Computed values

| Compound | Space group | System | Theory | Remark | Result |
|---|---|---|---|---|---|
| gaseous ScOF | - | name: fluorooxoscandium | ωB97M-V//ωB97X-D3(BJ) | - | weight of O-centered 2p orbitals in the vertical-ionization hole orbital 81 %; weight of Sc-centered 3d orbitals in the vertical-ionization hole orbital 7 %; weight of F-centered 2p orbitals in the vertical-ionization hole orbital 5 %; fraction of the vertically ionized orbital outside the occupied free-atom shells 5 %; rms radius of the orbital vacated by ionization without geometry relaxation 1.2 Å |
| (Al,Si):Hf0.5Zr0.5O2, tetragonal P42/nmc, 6.25% Al plus 3.12% Si cation-site substitution with compensating vacancies on 1.56% of O sites | - | no applied stress, one SQS realization with cell contents Zr15Hf14Al2SiO63 | r2SCAN+rVV10 | not checked against measurements; the tetragonal cell is distorted, and is tetragonal only on average | average high-frequency dielectric constant ε∞ 4.72 |
| Lu-doped wurtzite AlN with Lu on 33.3% of cation sites | - | zero external stress, random alloy modelled by one Al32Lu16N48 SQS, no domain walls | hybrid DFT (HSE06) | not checked against measurements | piezoelectric coefficient e33 2.17 C/m2; piezoelectric coefficient e31 -0.74 C/m2; piezoelectric coefficient e15 -0.31 C/m2; effective thin-film piezoelectric coefficient e31,f -1.95 C/m2 |
| one Mg atom in Rh(111) (substitutional site, top surface layer) | - | - | BEEF-vdW on rescaled rev-vdW-DF2 geometries | the same calculation in rev-vdW-DF2 missed its lab check on pure metals | ΔE_sub (Mg from Mg(s), Rh to Rh(s)) -1.33 eV; segregation energy E_seg with respect to the same type of site at a depth of 4.3 Å (negative if this site is favoured) -0.68 eV |
| substitutional O on the Si site 0.6 Å below the Ni-terminated δ-Ni2Si(100) surface | - | c > a > b cell setting | r2SCAN+rVV10 on rescaled rev-vdW-DF2 geometries | the same calculation in rev-vdW-DF2 missed its lab check on pure metals | segregation energy E_seg with respect to the same type of site at a depth of 3.5 Å (negative if this site is favoured) -1.92 eV |
| aqueous complexation reaction [Mn(NH3)(H2O)5]2+ + NH3 = [Mn(NH3)2(H2O)4]2+ + H2O | - | - | r2SCAN-D4/SMD//B3LYP-D4 with 12 explicit outer waters | the same calculation in ωB97M-V/SMD missed its lab check; the method's mean absolute error on like measurements is 1.9 log units | log stability constant (log₁₀ K) at 25 °C 1.6 |
| free-standing Hf0.5Zr0.5O2 slab (parent phase: antipolar orthorhombic Pbca, orientation: (100), cation layers: 6) | - | bare slab biaxially strained by -1.5%, Hf and Zr on alternating cation planes, indices based on a 10.0 × 5.2 × 5.1 Å unit cell | LDA on r2SCAN+rVV10 geometries | not checked against measurements | surface energy per unit area (mean of both faces, relative to the equally strained crystal) 2.24 J m⁻²; total energy minus that of the strain-free bulk P21/c structure 623.3 meV per cation; energy of the equally strained parent crystal relative to the unstrained bulk monoclinic (P21/c) phase 24.4 meV per cation; magnitude of the vacuum potential step across the slab 0.32 eV |
| InGaZnO4 | P2/m | interstitial N, Ga and Zn ordered in rows, charge +2, C1 symmetry, atom: the defect's N, with 2 O and 1 In as neighbours | DFT (r2SCAN) | further local modes may be missing | largest eigenvalue of the on-site force-constant matrix (all other atoms held fixed) 50.9 eV/Å²; second-largest eigenvalue of the single-atom Hessian (all other atoms frozen) 32.2 eV/Å²; on-site force constant along the softest direction (all other atoms fixed) 2.27 eV/Å² |